Q: What does PBEsol give for Ga₂Mg₅Bi (I4/mmm, #139) (+1.6% isotropic strain within the (001) plane)?
A: The cell volume per atom is 21.8 Å^3/atom.

Q: What does PBEsol give for Sn3Bi6SbAs2 (C2/m)?
A: The cell volume per atom is 29.1 Å^3/atom.

Task: estimate the LDA result for Ca₃Al₂S₅Se (R3, #146) (remark: doubtful: it includes the strain energy of another functional's geometry).
Answer: heat of formation -1.66 eV/atom

Q: What does r2SCAN give for Ni₄Au₃ (I4/mmm, #139) (remark: doubtful)?
A: The lowest zone-centre optic mode frequency (negative when imaginary) is 46.74 1/cm.

Q: What does r2SCAN give for TaCoAgAl (F4̄3m, #216)?
A: The heat of formation is 0.07 eV/atom.

Q: What does r2SCAN+D3(BJ) give for YBrClI (P-1) (+0.5% uniaxial strain along [010])?
A: The cell volume per atom is 30.5 Å^3/atom.

Task: estimate the TPSS result for MnTe2 (Cmce).
Answer: net magnetic moment μ 1.05 μB per atom

Q: What does PBEsol give for Ta₄FeCu₃ (Pmmm, #47)?
A: The DOS near EF (about ±0.2 eV) is 0.696 states/eV per atom, the spin polarization near the Fermi level is 29.46 % and the largest atomic spin magnetic moment is 1.090 μB.

Task: estimate the PBEsol result for SrMgIn2Ga2 (P-3m1).
Answer: calculated band gap 0.00 eV

Task: estimate the revTPSS result for Ag₂SiTe₃ (Imm2, #44) (remark: doubtful: it includes the strain energy of another functional's geometry).
Answer: heat of formation 0.05 eV/atom

Q: What does r2SCAN give for HfSn₃O₈ (P2, #3)?
A: The electron effective mass m* is 0.30 m₀.

Q: What does HSE06 give for MgIn₅O₈ (F4̄3m, #216)?
A: The DOS near EF (about ±0.4 eV) is 0.069 states/eV per atom.

Task: estimate the r2SCAN result for CaCoSb2 (P4/nmm).
Answer: DOS near EF (about ±0.2 eV) 0.496 states/eV per atom, spin polarization near the Fermi level -5.84 % and largest atomic spin magnetic moment 0.987 μB

Task: estimate the HISS result for HfFe₂ (Fd3̄m, #227).
Answer: DOS near EF (about ±0.2 eV) 0.226 states/eV per atom, spin polarization near the Fermi level 97.42 % and largest atomic spin magnetic moment 3.031 μB

Q: What does LDA give for Fe₂Au₃Ge (P6₃/mmc, #194)?
A: The net magnetic moment μ is 1.02 μB per atom.

Q: What does PBEsol give for LuCu₆N₈ (Fm3̄m, #225) (lattice parameters set to LuCu₆O₈ values)?
A: The net magnetic moment μ is 0.17 μB per atom.

Task: estimate the optPBE-vdW result for Ti4AlN3 (P63/mmc).
Answer: heat of formation -1.58 eV/atom

Task: estimate the HSE06 result for ordered InAs₀.₂₅Sb₀.₇₅ (I4̄2m, #121).
Answer: calculated direct band gap 0.262 eV

Q: What does HISS give for C4H5N3Se (P-1) (at 1.5 GPa)?
A: The calculated band gap is 4.82 eV.

Task: estimate the r2SCAN+D3(BJ) result for TiMo₃Se₅Te₃ (Cm, #8) (+1.5% isotropic strain within the (100) plane).
Answer: cell volume per atom 23.1 Å^3/atom

Q: What does HSE06@PBE give for Li₁₄P₂N₆O₃ (P3̄, #147) (+1.2% isotropic strain within the (0001) plane)?
A: The calculated band gap is 5.06 eV.

Q: What does optB86b-vdW+U+SOC give for C₁₀H₂CuF₁₂O₄ (P1̄, #2) (pressure: 4 GPa)?
A: The net magnetic moment μ is 0.03 μB per atom.

Task: estimate the GAM result for VMoB₂ (Cc, #9).
Answer: DOS near EF (about ±0.4 eV) 0.453 states/eV per atom

Q: What does r2SCAN give for SrCuSe₂ (Cmcm, #63)?
A: The DOS near EF (about ±0.2 eV) is 0.135 states/eV per atom.